Within ωB97M-V/SMD//B3LYP-D4, the aqueous oxidation of the Si-Sb bond of SiH2(OH)-SbH2 (a cluster model of antimony-doped silicon) by ClO⁻ (3 further explicit waters, etchant at 1 mol/L, one-step oxidation) (remark: this method missed its lab check; the change with temperature is unreliable; only the oxidant's O transfer was searched, and its Cl transfer may be much faster) is found to have a Gibbs energy barrier at 80 °C (largest rise from the reactants or any minimum reached first) of 45.6 kJ/mol and a log10 of the Eyring rate per bond in s⁻¹ (80 °C, 1 mol/L of etchant) of 6.1.
HF-mediated Ta–O bond scission in the Ta2O5 model cluster TaO(OH)2-OTaO(OH)2 in water (pathway with the entering group first bound to the metal, at 1 M etchant with 4 more explicit waters) was studied in ωB97M-V/SMD//B3LYP-D4 (remark: this method missed its lab check; the change with temperature is unreliable; the vibrations don't confirm a saddle; the metal has fewer neighbors than in many solids, so may react far more easily than its film; the metal may hold too few waters; ωB97M-V's barriers on metals are below measured ones; forms with a further bridge, which can be much lower, were left out), where its Gibbs energy barrier at 80 °C (largest rise from the reactants or any minimum reached first) equals 66.9 kJ/mol and its log10 of the Eyring rate per bond in s⁻¹ (80 °C, 1 mol/L of etchant) equals 3.0.
the oxidation of the Ge–Si bond in SiGe (modeled by the cluster GeH(OH)2-SiH3) by H2O2 combined with HCl in aqueous solution (+3 explicit H2O, [preassociated etchant] = 1 M, stepwise oxidation) was studied in ωB97M-V/SMD//B3LYP-D4 (remark: this method missed its lab check; the change with temperature is unreliable; ωB97M-V's barriers for Ge and SiGe are far above those from measured etch rates), where its Gibbs energy barrier at 80 °C (largest rise from the reactants or any minimum reached first) equals 60.2 kJ/mol and its log10 of the Eyring rate per bond in s⁻¹ (80 °C, 1 mol/L of preassociated etchant) equals 4.0.
Hf–N bond cleavage in HfF3-NHHf(OH)3 (a cluster model of an oxidized hafnium nitride surface) by HCl in aqueous solution (3 extra explicit H2O, [preassociated etchant] = 1 M, via initial coordination of the entering group to the metal) was studied in ωB97M-V/SMD//B3LYP-D4 (remark: this method missed its lab check; the change with temperature is unreliable; the metal has fewer neighbors than in many solids, so may react far more easily than its film; the metal may hold too few waters; ωB97M-V's barriers on metals are below measured ones; forms with a further bridge, which can be much lower, were left out), where its Gibbs energy barrier at 80 °C (largest rise from the reactants or any minimum reached first) equals 66.5 kJ/mol and its log10 of the Eyring rate per bond in s⁻¹ (80 °C, 1 mol/L of preassociated etchant) equals 3.0.
Within ωB97M-V/SMD//B3LYP-D4, cleavage of the Sn–O bond between Sn(OH)3 and OIn(OH)2(H2O) by HF2⁻ in aqueous solution (cluster model, In/Ga/Zn/Sn oxide such as IGZO or ITO) (pathway with the entering group first bound to the metal, at 1 M etchant with 3 more explicit waters) (remark: this method missed its lab check; the change with temperature is unreliable; the metal has fewer neighbors than in many solids, so may react far more easily than its film; the metal may hold too few waters; ωB97M-V's barriers on metals are below measured ones; forms with a further bridge, which can be much lower, were left out) is found to have a Gibbs energy barrier at 80 °C (largest rise from the reactants or any minimum reached first) of 69.8 kJ/mol and a log10 of the Eyring rate per bond in s⁻¹ (80 °C, 1 mol/L of etchant) of 2.5.
Within ωB97M-V/SMD//B3LYP-D4, the Ge-O bond-breaking step in the wet etch of GeF3-OSi(OH)3 (cluster model of Ge silicate) by aqueous H2O2 (O-O bond retained) (3 added explicit waters, c(etchant) = 1 mol/L, along the associative path) (remark: this method missed its lab check; the change with temperature is unreliable; counts from a minimum that may not be reached) is found to have a Gibbs energy barrier at 80 °C (largest rise from the reactants or any minimum reached first, even off the path) of 47.1 kJ/mol and a log10 of the Eyring rate per bond in s⁻¹ (80 °C, 1 mol/L of etchant) of 5.9.
the aqueous cleavage of the Si-O bond of Si(OSiH3)2(O⁻)-OSiH3 (a cluster model of SiO2 in an alkali) by HF (3 added explicit waters, c(etchant) = 1 mol/L, along the associative path) was studied in ωB97M-V/SMD//B3LYP-D4 (remark: this method missed its lab check; the change with temperature is unreliable), where its Gibbs energy barrier at 80 °C (largest rise from the reactants or any minimum reached first) equals 51.1 kJ/mol and its log10 of the Eyring rate per bond in s⁻¹ (80 °C, 1 mol/L of etchant) equals 5.3.
Within ωB97M-V/SMD//B3LYP-D4, the aqueous oxidation of the Si-H bond of Si(SiH3)(NH2)(OH)-H (a cluster model of silicon with nitrogen) by HO2⁻ (microsolvated by 3 additional H2O, c(etchant) = 1 mol/L, oxidation in multiple steps) (remark: this method missed its lab check; the change with temperature is unreliable; probably overstates the barrier, as another protonated group would leave first; B3LYP-D4 and ωB97M-V disagree, so the saddle may be misplaced; probably too high, as this functional overestimates saddles with a long O-O bond) is found to have a Gibbs energy barrier at 80 °C (largest rise from the reactants or any minimum reached first, even off the path) of 66.0 kJ/mol and a log10 of the Eyring rate per bond in s⁻¹ (80 °C, 1 mol/L of etchant) of 3.1.
Within ωB97M-V/SMD//B3LYP-D4, the aqueous cleavage of the Si-Si bond of SiF3-Si(OH)3 (a cluster model of silicon) by HF2⁻ (3 further explicit waters, etchant at 1 mol/L, associative path) (remark: this method missed its lab check; the change with temperature is unreliable) is found to have a Gibbs energy barrier at 80 °C (largest rise from the reactants or any minimum reached first) of 48.2 kJ/mol and a log10 of the Eyring rate per bond in s⁻¹ (80 °C, 1 mol/L of etchant) of 5.7.
Within ωB97M-V/SMD//B3LYP-D4, HO2⁻-induced Mo–O scission in MoO2(OH)-OMoO2OH (a cluster mimicking MoO3) in aqueous medium via a pathway that preserves the reagent's O–O bond (pathway with the entering group first bound to the metal, at 1 M etchant with 3 more explicit waters) (remark: this method missed its lab check; the change with temperature is unreliable; the metal has fewer neighbors than in many solids, so may react far more easily than its film; the metal may hold too few waters; ωB97M-V's barriers on metals are below measured ones; forms with a further bridge, which can be much lower, were left out) is found to have a Gibbs energy barrier at 80 °C (largest rise from the reactants or any minimum reached first) of 50.5 kJ/mol and a log10 of the Eyring rate per bond in s⁻¹ (80 °C, 1 mol/L of etchant) of 5.4.
Within ωB97M-V/SMD//B3LYP-D4, the aqueous cleavage of the Si-O bond of the silicon oxynitride cluster model Si(NH2)3-OSiH3 by OH⁻ with N(CH3)4⁺ (reactants plus 3 explicit H2O, preformed etchant complex conc. 1 M, associative mechanism) (remark: this method missed its lab check; the change with temperature is unreliable) is found to have a Gibbs energy barrier at 80 °C (largest rise from the reactants or any minimum reached first) of 68.3 kJ/mol and a log10 of the Eyring rate per bond in s⁻¹ (80 °C, 1 mol/L of preassociated etchant) of 2.8.
Within ωB97M-V/SMD//B3LYP-D4, HBr-mediated Ga–As bond scission in the GaAs model cluster GaCl2(H2O)-AsH2 in water (3 extra explicit H2O, [preassociated etchant] = 1 M, via initial coordination of the entering group to the metal) (remark: this method missed its lab check; the change with temperature is unreliable; the metal has fewer neighbors than in many solids, so may react far more easily than its film; the metal may hold too few waters; ωB97M-V's barriers on metals are below measured ones) is found to have a Gibbs energy barrier at 80 °C (largest rise from the reactants or any minimum reached first) of 48.5 kJ/mol and a log10 of the Eyring rate per bond in s⁻¹ (80 °C, 1 mol/L of preassociated etchant) of 5.7.
the reaction in which Br2 in water oxidizes the indium–antimony bond of the InSb model cluster In(OH)2(H2O)-SbH2 (microsolvated by 3 additional H2O, c(etchant) = 1 mol/L, oxidation in multiple steps) was studied in ωB97M-V/SMD//B3LYP-D4 (remark: this method missed its lab check; the change with temperature is unreliable; the metal has fewer neighbors than in many solids, so may react far more easily than its film; the metal may hold too few waters; ωB97M-V's barriers on metals are below measured ones), where its Gibbs energy barrier at 80 °C (largest rise from the reactants or any minimum reached first) equals 29.9 kJ/mol and its log10 of the Eyring rate per bond in s⁻¹ (80 °C, 1 mol/L of etchant) equals 8.5.
the aqueous scission of the silicon–oxygen bond in Si(OSiH3)(OH)2-OSiH3 (a molecular model for SiO2) by H3PO4 in the presence of H3O⁺ (reactants plus 3 explicit H2O, preformed etchant complex conc. 1 M, associative mechanism) was studied in ωB97M-V/SMD//B3LYP-D4 (remark: this method missed its lab check; the change with temperature is unreliable), where its Gibbs energy barrier at 80 °C (largest rise from the reactants or any minimum reached first) equals 87.1 kJ/mol, its log10 of the Eyring rate per bond in s⁻¹ (80 °C, 1 mol/L of preassociated etchant) equals 0.0, its Gibbs energy barrier at 160 °C (largest rise from the reactants or any minimum reached first) equals 107.2 kJ/mol and its log10 of the Eyring rate per bond in s⁻¹ (160 °C, 1 mol/L of preassociated etchant) equals 0.0.
the reaction in water of the HF2⁻ anion with the silicon nitride model compound Si(NH2)2(OH)-NHSiH3 to break the Si–N bond (2 added explicit waters, c(etchant) = 1 mol/L, along the associative path) was studied in ωB97M-V/SMD//B3LYP-D4 (remark: this method missed its lab check; the change with temperature is unreliable; probably overstates the barrier, as another protonated group would leave first; ωB97M-V's Si-N barriers are far below those from measured etch rates), where its Gibbs energy barrier at 80 °C (largest rise from the reactants or any minimum reached first) equals 70.9 kJ/mol and its log10 of the Eyring rate per bond in s⁻¹ (80 °C, 1 mol/L of etchant) equals 2.4.
Within ωB97M-V/SMD//B3LYP-D4, the aqueous reaction in which the ClO⁻ anion oxidizes the silicon–germanium bond of the SiGe model cluster Si(OH)3-GeH3 (extra explicit H2O: 3, etchant: 1 mol/L, mechanism: one-step oxidation) (remark: this method missed its lab check; the change with temperature is unreliable; only the oxidant's O transfer was searched, and its Cl transfer may be much faster; ωB97M-V's barriers for Ge and SiGe are far above those from measured etch rates) is found to have a Gibbs energy barrier at 80 °C (largest rise from the reactants or any minimum reached first) of 47.7 kJ/mol and a log10 of the Eyring rate per bond in s⁻¹ (80 °C, 1 mol/L of etchant) of 5.8.